DFT results

tetragonal Bi$_3$O$_2$Pb$_7$ [I4/mmm, no. 139]; GGA-PBEsol; elastic constant C$_{11}$: 89.89 GPa; elastic constant C$_{12}$: 30.96 GPa; elastic constant C$_{13}$: 34.31 GPa; elastic constant C$_{33}$: 95.36 GPa; elastic constant C$_{44}$: -4.12 GPa
cubic MoReTa$_2$ [Fm-3m, no. 225]; MACE-MPA-0 (machine-learned potential); volume: 16.7 Å³/atom
tetragonal Al$_8$Ti [I4/mmm, no. 139]; PET-OMat-S (machine-learned potential) (remark: without LO-TO splitting); maximum zone-center phonon frequency (no LO-TO splitting): 283 cm⁻¹
Ag5Au3 [P2/m]; MACE-MPA-0 (machine-learned potential); ΔH$_f$: -0.04 eV atom⁻¹
monoclinic CoFe$_3$Pd$_2$ [C2/m, no. 12]; EAM (force field) (remark: without LO-TO splitting); maximum zone-center phonon frequency (no LO-TO splitting): 253 cm⁻¹
ZnF2 [Fm-3m]; TM; theoretical E$_g$: 3.47 eV; vs measured: ZnF2 (P42/mnm): band gap 7.0 eV
Ru2Ge [P63/mmc]; PET-OMat-S (machine-learned potential) (remark: without LO-TO splitting); maximum zone-center phonon frequency (no LO-TO splitting): 249 cm⁻¹
InGa7Te3Se5 [P3m1], -1.5% biaxial strain in the (0001) plane; HSE06+D3; out-of-plane strain ε$_⊥$ for the (0001) orientation: 0.873 %
Ti3PtS8 [R-3m], +3% biaxial strain in the (0001) plane; rev-vdW-DF2; ΔE vs. the undeformed cell: 13.19 meV atom⁻¹; average in-plane stress (tensile positive): 3.728 GPa
Ga3AsSeS2 [Cm]; rev-vdW-DF2; volume: 23.3 Å³/atom
orthorhombic NiS$_3$Y [Pnma, no. 62]; SOGGA; density of states within about 0.4 eV of the Fermi energy: 0.456 states/eV per atom
monoclinic C$_{12}$H$_{12}$S$_4$ [P2$_1$/c, no. 14]; r2SCAN+D3(BJ) (remark: without LO-TO splitting); maximum zone-center phonon frequency (no LO-TO splitting): 3116 cm⁻¹
orthorhombic AgRe$_2$ [Fmmm, no. 69]; r²SCAN; theoretical E$_g$: 0.00 eV
orthorhombic HfNbSi$_2$TaW [Amm2, no. 38]; SCAN+rVV10; theoretical E$_g$: 0.00 eV
tetragonal CrLiNaO$_4$ [I-4, no. 82]; GGA-PBEsol; theoretical direct band gap: 3.032 eV
hexagonal B$_4$CrFe [P6/mmm, no. 191]; GGA-PBEsol; density of states within about 0.4 eV of the Fermi energy: 0.634 states/eV per atom; spin polarization P close to the Fermi level: 11.98 %; G$_{VRH}$: 151.6 GPa; Hill-averaged Young's modulus: 383.9 GPa; elastic constant C$_{11}$: 554.4 GPa; elastic constant C$_{12}$: 195.5 GPa
rhombohedral MgO$_6$Sc$_2$Si [R-3, no. 148]; MACE-MPA-0 (machine-learned potential); volume: 10.2 Å³/atom
YZnPb2 [P4/nmm]; PET-OMAD-S (machine-learned potential); lowest optical phonon frequency at Γ (imaginary shown as negative): 35.38 cm⁻¹
tetragonal C$_2$CaCoNi [I-4m2, no. 119]; r²SCAN; volume: 11.5 Å³/atom
orthorhombic Al$_5$As$_6$Ga [Pmm2, no. 25]; GGA-PBEsol; static dielectric constant κ: 12.2
AgCuHgGeSe4 [Aem2]; PET-OMat-S (machine-learned potential); polycrystalline transverse sound velocity: 1.611 km/s; θ$_D$ from the mean sound velocity: 182.3 K
B20 AlPt [P2$_1$3, no. 198], -1.6% strain applied along the [001] axis; MEAM (force field); volume: 14.4 Å³/atom
Tl5AgO2Te [P4/mmm]; MACE-MPA-0 (machine-learned potential); ΔH$_f$: -0.36 eV atom⁻¹
cubic FeGeRh$_2$ [Fm-3m, no. 225]; SevenNet-0 (machine-learned potential); volume: 14.1 Å³/atom